Crystal; Space group; Case; Theory; Remark; Result
BST50 (BaSrTi₂O₆); Amm2; -4.5% [001] uniaxial strain; PBEsol; -; "longest O bond length in the first coordination shell 2.032 angstrom; average strain perpendicular to the loading direction 0.951 %"
wolframite nickel(II) tungstate; -; (100) in-plane biaxial strain of -3%; PBEsol; -; "longest O bond length in the first coordination shell 2.085 angstrom; out-of-plane strain ε⊥ for the (100) orientation 3.504 %"
ordered Sn₀.₅Ge₀.₅O₂; Cmmm; -0.75% [010] uniaxial strain; PBE; -; "longest O bond length in the first coordination shell 2.091 angstrom; average strain perpendicular to the loading direction 0.061 %"
W2MoO9; Cmmm; -1% uniaxial strain along [010]; PBEsol; -; "longest O bond length in the first coordination shell 1.911 angstrom; average strain perpendicular to the loading direction 0.139 %"
monoclinic HfO2; P21/c; +2% uniaxial strain along [010]; PBE; doubtful; longest O bond length in the first coordination shell 2.279 angstrom
H₂MnFeO₄; Pmc2₁; at a pressure of 4 GPa; r2SCAN; -; "longest O bond length in the first coordination shell 1.984 angstrom; ΔV/V -2.875 %"
lanthanum scandate (LaScO₃); C2/m; at a pressure of 6 GPa; PBE; -; "longest O bond length in the first coordination shell 2.585 angstrom; ΔV/V -4.819 %"
TiGeO4; Cmmm; +0.5% biaxial strain in the (010) plane; PBEsol; -; "longest O bond length in the first coordination shell 1.985 angstrom; out-of-plane strain ε⊥ for the (010) orientation -0.135 %"
Sn₂ZrTiO₆; Pmm2; -1.5% [010] uniaxial strain; r2SCAN; -; "longest O bond length in the first coordination shell 2.105 angstrom; average strain perpendicular to the loading direction 0.739 %"
LaLuTa₂O₈; C2; (001) in-plane biaxial strain of +1%; PBE; -; "longest O bond length in the first coordination shell 1.956 angstrom; out-of-plane strain ε⊥ for the (001) orientation -0.903 %"
NbTi3O8; P2/m; +2% biaxial strain in the (010) plane; r2SCAN; -; "longest O bond length in the first coordination shell 2.050 angstrom; out-of-plane strain ε⊥ for the (010) orientation -1.319 %"
BiSbO₂Te₂; Cmmm; at a pressure of 6 GPa; PBE; -; "longest O bond length in the first coordination shell 2.260 angstrom; ΔV/V -7.626 %"
Pb3TiZr2O9; Cmmm; at 3 GPa; r2SCAN; -; "longest O bond length in the first coordination shell 2.167 angstrom; ΔV/V -1.762 %"
Hf₂SnSiO₈; P1̄; (010) in-plane biaxial strain of +1%; PBEsol; -; "longest O bond length in the first coordination shell 2.117 angstrom; out-of-plane strain ε⊥ for the (010) orientation -0.768 %"
ordered W₀.₅Mo₀.₅O₃; P2₁/m; (001) in-plane biaxial strain of -1%; PBEsol; -; "longest O bond length in the first coordination shell 1.897 angstrom; out-of-plane strain ε⊥ for the (001) orientation 0.831 %"
Sr₂PtO₂S₂; Imm2; -1% [001] uniaxial strain; PBE; -; "longest O bond length in the first coordination shell 2.110 angstrom; average strain perpendicular to the loading direction 0.223 %"
Pb₃ZrTi₂O₉; Pm; (001) in-plane biaxial strain of +1.2%; PBEsol; -; "longest O bond length in the first coordination shell 2.223 angstrom; out-of-plane strain ε⊥ for the (001) orientation -0.944 %"
Y₂GeSiO₇; Cm; (001) in-plane biaxial strain of -1%; PBEsol; -; "longest O bond length in the first coordination shell 1.753 angstrom; out-of-plane strain ε⊥ for the (001) orientation 1.129 %"
bronze-phase titania; -; (001) in-plane biaxial strain of +0.8%; PBE; -; "longest O bond length in the first coordination shell 2.156 angstrom; out-of-plane strain ε⊥ for the (001) orientation -0.665 %"
Ge₂N₂O; Cmc2₁; (100) in-plane biaxial strain of -1.2%; PBEsol; -; "longest O bond length in the first coordination shell 1.782 angstrom; out-of-plane strain ε⊥ for the (100) orientation 0.483 %"
yttrium niobate (YNbO₄); P2/c; (010) in-plane biaxial strain of -0.75%; PBE; -; "longest O bond length in the first coordination shell 1.976 angstrom; out-of-plane strain ε⊥ for the (010) orientation 0.769 %"
WTi₂VO₈; Pmmm; -1.5% [100] uniaxial strain; PBE; -; "longest O bond length in the first coordination shell 2.037 angstrom; average strain perpendicular to the loading direction 0.487 %"
IrMoO₅; Amm2; -; r2SCAN; -; longest O bond length in the first coordination shell 2.059 angstrom
LiMnPO4; Pnma; -1.5% uniaxial strain along [001]; PBEsol; not the ground state; "longest O bond length in the first coordination shell 1.565 angstrom; average strain perpendicular to the loading direction 0.357 %"
TiTaO4; Cmmm; -; PBEsol; -; longest O bond length in the first coordination shell 2.021 angstrom
SnGeSi₆O₁₆; C2; (010) in-plane biaxial strain of +1%; PBEsol; -; "longest O bond length in the first coordination shell 1.768 angstrom; out-of-plane strain ε⊥ for the (010) orientation -0.128 %"
Sc₂Cd₃SnO₈; Cm; +1% [001] uniaxial strain; r2SCAN; -; "longest O bond length in the first coordination shell 2.377 angstrom; average strain perpendicular to the loading direction -0.362 %"
MnC₂O₆; P2₁/c; (001) in-plane biaxial strain of +1.2%; r2SCAN+D3(BJ); -; "longest O bond length in the first coordination shell 1.299 angstrom; out-of-plane strain ε⊥ for the (001) orientation -1.079 %"
niobium dioxide (NbO₂); Pbca; (001) in-plane biaxial strain of +1%; PBE; -; "longest O bond length in the first coordination shell 2.221 angstrom; out-of-plane strain ε⊥ for the (001) orientation -0.739 %"
LiInSn₂O₆; Pmm2; (001) in-plane biaxial strain of -1%; PBEsol; -; "longest O bond length in the first coordination shell 2.282 angstrom; out-of-plane strain ε⊥ for the (001) orientation 0.958 %"
TaNbO5; Pmn21; +3% uniaxial strain along [001]; r2SCAN; -; "longest O bond length in the first coordination shell 2.305 angstrom; average strain perpendicular to the loading direction -0.989 %"
ZrSi2O6; C222; +3% biaxial strain in the (010) plane; PBE; -; "longest O bond length in the first coordination shell 1.648 angstrom; out-of-plane strain ε⊥ for the (010) orientation -3.637 %"